r2SCAN ΔSCF on r2SCAN+rVV10 geometries run on bare Rh(111) slab, surface Rh atom (bonded to 9 Rh, and to W of the adsorbate; 0.1 Å above the adsorbate-free surface's top heavy atom; one of 2 alike) beside the adsorbed product of the step WCl4* → WCl3* + Cl* (earlier: WCl5 dissociates at its bond to Cl), surface coverage 1.01 nm⁻² (remark: its lab check passed, but had no case like this; the product may have lower forms) finished: Rh 3d5/2 core-level binding energy (CLBE, Fermi-level reference, aligned to one measured peak) = 307.25 eV, EB(Rh 3d5/2) − EB(substrate Rh 3d5/2) = 0.03 eV, initial-state contribution to the substrate-referenced rhodium 3d5/2 binding-energy shift = -0.27 eV, relaxation contribution to the Rh 3d5/2 chemical shift with respect to the substrate peak = 0.30 eV